{"compound": "NbWS2Se2", "system": "arsenic-on-selenium substitution (next to 2 Nb and 1 W) in a sheet, under +1.6% of biaxial strain in its plane, 8.33% As", "method": "GGA-PBE", "remark": "doubtful", "E_vac − E_F [eV]": 5.41}
{"compound": "TaNbN", "space_group": "P4/nmm", "system": "(100) surface, 6.3 Å film", "method": "r²SCAN", "E_vac − E_F [eV]": 3.57}
{"compound": "BeZnSi2C2S2", "system": "sheet", "method": "GGA-PBE", "remark": "doubtful", "E_vac − E_F [eV]": 4.16}
{"compound": "WGeSi", "space_group": "I4mm", "system": "(110) surface, 18.4 Å film", "method": "rev-vdW-DF2", "E_vac − E_F [eV]": 4.63}
{"compound": "Be3Mn (111) surface", "space_group": "Pm-3m, cubic", "system": "5.6 Å film", "method": "DFT-LDA", "remark": "doubtful", "E_vac − E_F [eV]": 5.31}
{"compound": "InAuNiSn (11-20) surface", "space_group": "P3m1, trigonal", "system": "4.1 Å film", "method": "GGA-PBE", "E_vac − E_F [eV]": 4.27}
{"compound": "YBr", "space_group": "P-3m1", "system": "sheet, 3 layers", "method": "r2SCAN+SOC", "E_vac − E_F [eV]": 4.51}
{"compound": "alpha′-Ag3In (111) surface", "system": "9.8 Å film", "method": "r2SCAN+D4", "E_vac − E_F [eV]": 4.40}
{"compound": "Ca3GaAl2Sb", "space_group": "Imm2", "system": "(100) surface, 6.5 Å film", "method": "r2SCAN+D3(BJ)-ATM", "E_vac − E_F [eV]": 3.58}
{"compound": "GeSb2Se4", "system": "sheet", "method": "DFT-LDA", "remark": "doubtful", "E_vac − E_F [eV]": 5.09}
{"compound": "ZrS2", "system": "neutral vacant zirconium site in a sheet, under -0.75% of biaxial strain in its plane, 36-atom cell", "method": "DFT-LDA", "E_vac − E_F [eV]": 6.75}
{"compound": "Ta3GeSi5 (001) surface", "space_group": "C2, monoclinic", "system": "6.6 Å film", "method": "GGA-PBE", "E_vac − E_F [eV]": 4.23}
{"compound": "WTiSi2", "space_group": "Imm2", "system": "(100) surface, 9.3 Å film", "method": "GGA-PBEsol", "E_vac − E_F [eV]": 3.99}
{"compound": "AgAl4 (10-11) surface", "space_group": "R-3m, rhombohedral", "system": "10.0 Å film", "method": "vdW-DF2", "E_vac − E_F [eV]": 4.08}
{"compound": "PdNiSi2", "space_group": "Pmc21", "system": "(010) surface, 5.8 Å film", "method": "GGA-PBEsol", "E_vac − E_F [eV]": 4.35}
{"compound": "delta′-Ti2N", "space_group": "I41/amd", "system": "(001) surface, 8.8 Å film", "method": "GGA-PBEsol", "E_vac − E_F [eV]": 3.62}
{"compound": "HfZr2N3", "space_group": "C2/m", "system": "(100) surface, 13.7 Å film", "method": "GGA-PBEsol", "E_vac − E_F [eV]": 2.52}
{"compound": "LaY", "space_group": "P3m1", "system": "(11-20) surface, 7.4 Å film", "method": "vdW-DF2", "E_vac − E_F [eV]": 2.17}
{"compound": "CdI2-type FeBr2", "space_group": "P-3m1", "system": "sheet, 4 layers", "method": "rev-vdW-DF2", "E_vac − E_F [eV]": 5.42}
{"compound": "FeB-type TiSi", "space_group": "Pnma", "system": "(001) surface, 7.4 Å film", "method": "GGA-PBEsol", "E_vac − E_F [eV]": 4.12}
{"compound": "Ni3Sn2Sb2 (001) surface", "space_group": "C2/m, monoclinic", "system": "10.1 Å film", "method": "r²SCAN", "E_vac − E_F [eV]": 4.27}
{"compound": "ZrSi2 (001) surface", "space_group": "Cmcm, orthorhombic", "system": "5.5 Å film", "experiment": "ZrSi2 (Cmcm): work function = 3.95 eV", "method": "r²SCAN", "E_vac − E_F [eV]": 4.33}
{"compound": "hcp Zn (10-11) surface", "space_group": "P63/mmc, hexagonal", "system": "8.3 Å film", "experiment": "Zn (P63/mmc): work function = 4.307 eV (photoelectric)", "method": "MS2", "E_vac − E_F [eV]": 4.28}
{"compound": "TiNbO4 (100) surface", "space_group": "I-4m2, tetragonal", "system": "5.9 Å film", "method": "GGA-PBEsol", "E_vac − E_F [eV]": 3.67}
{"compound": "MoSi (001) surface", "space_group": "P213, cubic", "system": "4.9 Å film", "method": "GGA-PBE", "E_vac − E_F [eV]": 4.61}
{"compound": "BaNbMnAs2 (100) surface", "space_group": "I-4m2, tetragonal", "system": "8.0 Å film", "method": "GGA-PBE", "E_vac − E_F [eV]": 3.68}
{"compound": "L12 Fe3Pt", "space_group": "Pm-3m", "system": "(111) surface, 6.4 Å film", "method": "GGA-PBE", "E_vac − E_F [eV]": 4.58}
{"compound": "Ca", "system": "(110) film, about 10 Å thick, with Sr for the outermost Ca", "method": "PW91", "E_vac − E_F [eV]": 2.61}
{"compound": "WNbSi4", "system": "(001) film, about 12 Å thick", "method": "GGA-PBEsol", "E_vac − E_F [eV]": 4.32}
{"compound": "ScSbSTe2", "space_group": "Cm, monoclinic", "system": "sheet, 2 layers", "method": "GGA-PBE", "remark": "doubtful", "E_vac − E_F [eV]": 4.56}
{"compound": "CuFeCl4", "space_group": "C2/m, monoclinic", "system": "sheet, 2 layers", "method": "rev-vdW-DF2", "E_vac − E_F [eV]": 6.39}
{"compound": "NbSnS4", "space_group": "P2/m, monoclinic", "system": "sheet, 3 layers", "method": "RPBE", "E_vac − E_F [eV]": 5.63}